With r²SCAN, we obtain for MgTeO4 (space group P2/c, no. 13) a theoretical density of 5.43 g/cc, an energy relative to the most stable decomposition products of -54 meV/atom and a cohesive energy per atom of 4.33 eV atom⁻¹.

With r²SCAN, we obtain for GdNiO2 (space group P21/m) a theoretical density of 6.60 g/cc, an energy relative to the most stable decomposition products of 212 meV/atom and a cohesive energy per atom of 5.99 eV atom⁻¹.

Calculations on Zr36Ga12O12N (space group Pm) (no spin) with r²SCAN yield a theoretical density of 7.01 g/cc, a cohesive energy per atom of 6.07 eV atom⁻¹ and a DOS(EF) of 0.456 per eV per atom.

With r²SCAN+rVV10, we obtain for InSb2S4I (space group C2/m, no. 12) a theoretical density of 5.00 g/cc, an energy relative to the most stable decomposition products of 35 meV/atom and a cohesive energy per atom of 3.21 eV atom⁻¹.

With r²SCAN+rVV10, we obtain for SnHgCu2Se4 (space group I-4, no. 82) a theoretical density of 6.52 g/cc, an energy relative to the most stable decomposition products of 9 meV/atom, a cohesive energy per atom of 3.23 eV atom⁻¹ and a DOS(EF) of 0.01 per eV per atom. Experimentally, SnHgCu2Se4 (tetragonal, I-42m) has a density of 6.514 g/cm³ (calculated from X-ray lattice parameters).

Calculations on GdTiO3 (space group Pnma) with r²SCAN+rVV10 yield a theoretical density of 7.22 g/cc, an energy relative to the most stable decomposition products of -13 meV/atom and a cohesive energy per atom of 7.11 eV atom⁻¹.

Calculations on Ba3Sn2As4 (space group P21/c) with r²SCAN+rVV10 yield a theoretical density of 5.34 g/cc, an energy relative to the most stable decomposition products of -30 meV/atom and a cohesive energy per atom of 3.89 eV atom⁻¹.

With r²SCAN, we obtain for neodymium (space group P-3m1, no. 164) (ISPIN = 1) a theoretical density of 6.62 g/cc and a DOS(EF) of 1.279 per eV per atom. Measurements on Nd (α, dhcp, P63/mmc) find a density of 7.008 g/cm³.

Calculations on Rh13Ru3 (space group Amm2, no. 38) with r²SCAN yield a theoretical density of 12.46 g/cc, an energy relative to the most stable decomposition products of 19 meV/atom, a cohesive energy per atom of 5.59 eV atom⁻¹ and a DOS(EF) of 1.14 per eV per atom.

With r²SCAN, we obtain for Pt6MnSc (space group P4/mmm, no. 123) a theoretical density of 17.16 g/cc, an energy relative to the most stable decomposition products of 7 meV/atom, a cohesive energy per atom of 5.96 eV atom⁻¹ and a DOS(EF) of 0.80 per eV per atom.

Calculations on ZnBeTe2 (space group I-42d) with r²SCAN+rVV10 yield a theoretical density of 5.46 g/cc, an energy relative to the most stable decomposition products of 6 meV/atom and a cohesive energy per atom of 3.14 eV atom⁻¹.

Calculations on AlHf4C3 (space group P6_3/mmc, no. 194) with r²SCAN yield a theoretical density of 11.07 g/cc, an energy relative to the most stable decomposition products of 0 meV/atom, a cohesive energy per atom of 7.43 eV atom⁻¹ and a DOS(EF) of 0.16 per eV per atom.

With r²SCAN+rVV10, we obtain for V2Ti2C3 (space group C2/m, no. 12) a theoretical density of 5.17 g/cc, an energy relative to the most stable decomposition products of -7 meV/atom, a cohesive energy per atom of 6.95 eV atom⁻¹ and a DOS(EF) of 0.38 per eV per atom.

With r²SCAN, we obtain for Ti7Al2O15 (space group C2/m, no. 12) a theoretical density of 4.17 g/cc, an energy relative to the most stable decomposition products of 5 meV/atom, a cohesive energy per atom of 6.70 eV atom⁻¹ and a DOS(EF) of 0.28 per eV per atom.

Calculations on SnRu6Sc5 (space group P-3m1, no. 164) with r²SCAN yield a theoretical density of 8.08 g/cc, an energy relative to the most stable decomposition products of 2 meV/atom, a cohesive energy per atom of 5.64 eV atom⁻¹ and a DOS(EF) of 0.61 per eV per atom.

Calculations on TiGa4O8 (space group C2/m, no. 12) with r²SCAN yield a theoretical density of 5.21 g/cc, an energy relative to the most stable decomposition products of 5 meV/atom and a cohesive energy per atom of 5.35 eV atom⁻¹.